Crystal & Symmetry & Case & Functional & Result & measured \\
\hline
LaMgZn & P$\bar{6}$2m & - & r2SCAN & density ρ 5.01 g/cc; ΔE vs. competing phases -9 meV per atom; E$_{coh}$ per atom 2.66 eV atom⁻¹; electronic density of states at the Fermi level N(E$_F$) 0.85 per eV per atom & - \\
AuKPo & Pmma & - & r2SCAN+rVV10 & density ρ 7.13 g/cc; ΔE vs. competing phases 10 meV per atom; E$_{coh}$ per atom 2.98 eV atom⁻¹ & - \\
BiMnO3 & R3c & - & r2SCAN+rVV10 & density ρ 8.57 g/cc; E$_{coh}$ per atom 4.66 eV atom⁻¹; electronic density of states at the Fermi level N(E$_F$) 0.13 per eV per atom & BiMnO3 (perovskite): density 8.43 g/cm³ (from unit-cell volume) \\
YNb3S6 & Cm & - & r2SCAN & density ρ 4.64 g/cc; ΔE vs. competing phases -33 meV per atom; E$_{coh}$ per atom 5.76 eV atom⁻¹ & - \\
Ca$_3$LiN & P6$_3$/mmc & - & r2SCAN+rVV10 & density ρ 1.69 g/cc; ΔE vs. competing phases 31 meV per atom; E$_{coh}$ per atom 3.15 eV atom⁻¹; electronic density of states at the Fermi level N(E$_F$) 0.48 per eV per atom & - \\
BaSn3 & P63/mmc & - & r2SCAN+rVV10 & density ρ 6.50 g/cc; ΔE vs. competing phases 4 meV per atom; E$_{coh}$ per atom 3.70 eV atom⁻¹; electronic density of states at the Fermi level N(E$_F$) 0.40 per eV per atom & - \\
NaCl-type HLi & - & - & r2SCAN & density ρ 0.82 g/cc; ΔE vs. competing phases -126 meV per atom; E$_{coh}$ per atom 2.42 eV atom⁻¹ & density 0.776 g/cm³ (single crystal, 293 K, natural Li, flotation), cohesive energy 467.56 kJ/mol (standard enthalpy of atomisation at 298 K) \\
As$_2$Mg$_2$Sr & I4/mmm & - & r2SCAN & density ρ 3.89 g/cc; ΔE vs. competing phases 136 meV per atom; E$_{coh}$ per atom 3.22 eV atom⁻¹ & - \\
BeCs$_4$N$_2$ & R$\bar{3}$m & spin polarization neglected & r2SCAN+rVV10 & density ρ 4.91 g/cc; E$_{coh}$ per atom 2.48 eV atom⁻¹ & - \\
In(SH)S & Pmn21 & - & PBEsol & density ρ 4.12 g/cc & - \\
O$_4$Rb$_2$TiZn & P2$_1$ & - & r2SCAN & density ρ 4.22 g/cc; ΔE vs. competing phases 5 meV per atom; E$_{coh}$ per atom 4.75 eV atom⁻¹ & - \\
C$_2$ScV & P$\bar{6}$m2 & - & r2SCAN & density ρ 4.67 g/cc; E$_{coh}$ per atom 6.61 eV atom⁻¹; electronic density of states at the Fermi level N(E$_F$) 0.374 per eV per atom & - \\
Ba$_2$RbS$_4$Y & R$\bar{3}$m & - & r2SCAN & density ρ 3.85 g/cc; E$_{coh}$ per atom 4.72 eV atom⁻¹ & - \\
Al$_2$FeRh & I4/mmm & - & r2SCAN & density ρ 6.81 g/cc; E$_{coh}$ per atom 5.00 eV atom⁻¹; electronic density of states at the Fermi level N(E$_F$) 0.225 per eV per atom & - \\
Ga$_2$ILa$_2$ & P6$_3$/mmc & - & r2SCAN+rVV10 & density ρ 6.47 g/cc; ΔE vs. competing phases -48 meV per atom; E$_{coh}$ per atom 4.30 eV atom⁻¹; electronic density of states at the Fermi level N(E$_F$) 0.38 per eV per atom & - \\
Cr$_2$S$_2$Se & C2/c & - & r2SCAN & density ρ 4.55 g/cc; ΔE vs. competing phases 17 meV per atom; E$_{coh}$ per atom 4.04 eV atom⁻¹ & - \\
HfSSi & P4/nmm & - & r2SCAN+rVV10 & density ρ 8.01 g/cc; ΔE vs. competing phases -104 meV per atom; E$_{coh}$ per atom 6.16 eV atom⁻¹; electronic density of states at the Fermi level N(E$_F$) 0.12 per eV per atom & - \\
KNaS & Pnma & - & r2SCAN & density ρ 2.09 g/cc; ΔE vs. competing phases -27 meV per atom; E$_{coh}$ per atom 2.92 eV atom⁻¹ & - \\
BaHg$_2$Tl$_7$ & P4/mmm & - & r2SCAN+rVV10 & density ρ 11.19 g/cc; ΔE vs. competing phases 43 meV per atom; E$_{coh}$ per atom 2.18 eV atom⁻¹; electronic density of states at the Fermi level N(E$_F$) 0.41 per eV per atom & - \\
Li$_2$NaSb & Pmm2 & - & r2SCAN & density ρ 3.21 g/cc; E$_{coh}$ per atom 2.34 eV atom⁻¹ & - \\
Al$_2$O$_5$Sn & Cmcm & - & r2SCAN & density ρ 4.79 g/cc; E$_{coh}$ per atom 5.75 eV atom⁻¹ & - \\
BeCuSc$_2$ & Fm$\bar{3}$m & - & r2SCAN & density ρ 4.07 g/cc; ΔE vs. competing phases 67 meV per atom; E$_{coh}$ per atom 4.08 eV atom⁻¹; electronic density of states at the Fermi level N(E$_F$) 0.72 per eV per atom & - \\
Li3TbTl4 & Im-3m & - & r2SCAN & density ρ 8.91 g/cc; ΔE vs. competing phases -2 meV per atom; electronic density of states at the Fermi level N(E$_F$) 0.39 per eV per atom & - \\
AuCl$_4$Cu & C2/c & - & r2SCAN+D4 & density ρ 5.25 g/cc & - \\